First-principles data

[DFT-PBEsol] Sc2InS in R3m, (11-20) surface, 5.3 Å film: work function = 3.4 eV
[MS-PBEl] K₂H₂AlOF₅ in Cmcm, Sn-for-Al substitution, 1/4 substitution: calculated widest gap near the Fermi level = 3.455 eV, calculated gap between filled and empty levels = 0.670 eV
[DFT (r2SCAN)] WTa₄C₂N₃ in P3m1, neutral C self-interstitial, relative to the pure elements, supercell of 40 atoms: formation energy = 5.4 eV
[MACE-MPA-0 (machine-learned potential)] ZrTiGe in Ima2: bulk modulus = 112 GPa
[r2SCAN+D3(BJ)] KGeF2Cl in P21/m: calculated band gap = 4.0 eV
[hybrid DFT (HSE06)] BiAuTe in P2₁3, (001) surface, 6.9 Å thick film: calculated smallest direct gap = 0.902 eV
[hybrid DFT (HSE06)] Ni₅Pt₄Ir in P4/mmm: density of states within about 0.4 eV of the Fermi level = 0.406 states/eV per atom, spin polarisation near the Fermi level = -34.11 %, largest spin moment on one atom = 1.311 μB
[hybrid DFT (HSE06)] VSiO₃ in C2/c (remark: not the ground state): largest spin moment on one atom = 2.445 μB